DFT results

orthorhombic ordered Mg₀.₂₅Cd₀.₂₅Zn₀.₅O (space group Pmm2), neutral vacant Zn site, 32-atom cell, from the pure elements
functional: vdW-DF-cx
remark: doubtful: it includes the strain energy of another functional's geometry
E_form: 6.24 eV

orthorhombic Zn₃Hg₃S₄Se₂ (space group Pmm2), neutral S on the Se site (next to 4 Hg), 24-atom cell, from the pure elements
functional: LDA
remark: doubtful: it includes the strain energy of another functional's geometry
E_form: -0.11 eV

tetragonal AgAuZrHf (space group P4mm), neutral Au on the Zr site, 32-atom cell, from the pure elements
functional: GGA-PBEsol
E_form: 0.66 eV

trigonal Al₄Cu₂AgIr (space group P3m1), neutral Al on the Cu site (13-fold site), 32-atom cell, from the pure elements
functional: GGA-PBEsol
E_form: 0.29 eV